BiSbSe3, sheet by DFT-PBE → a-axis length 4.124 Å, vertical distance between the top and bottom atoms 6.974 Å
ordered Cd$_{0.5}$Hg$_{0.5}$S$_{0.5}$Se$_{0.5}$ (11-20) surface (space group R3m), 8.5 Å film by Stillinger-Weber (force field) → γ$_{surf}$ 0.72 J/m2
Ba$_4$Zr$_3$PbO$_{12}$ (space group Im-3m) by SevenNet-0 (machine-learned potential) → formation energy per atom -2.88 eV/atom
Fe3Co, (010) film, about 8 Å thick ({110} on the underlying cubic axes) by DFT (LDA) → electron work function 4.83 eV
wurtzite AlN (10-10) surface, 5.4 Å film by DFT (LDA) → conduction band minimum below the vacuum level 3.36 eV [observed: AlN (wurtzite, P63mc): electron affinity 1.9 eV (298 K)]
GeSi4C4Sn (space group P3m1), neutral Si vacancy (site 3 of 4), 30-atom cell by r²SCAN+rVV10 → near-Fermi-level density of states (DOS, window half-width ≈ 0.4 eV) 0.192 states/eV per atom
ordered Ba$_{0.5}$Sr$_{0.5}$Ga$_{1.5}$Al$_{0.5}$ (space group P3m1) by vdW-DF → near-Fermi-level density of states (DOS, window half-width ≈ 0.4 eV) 0.527 states/eV per atom
cubic diamond (C), antimony at a substitutional site, 1 in 54 by DFT-PBE → a-axis length 3.646 Å, mean distance between the dopant and its 4 nearest neighbours 1.898 Å, relative change in volume per atom 6.185 %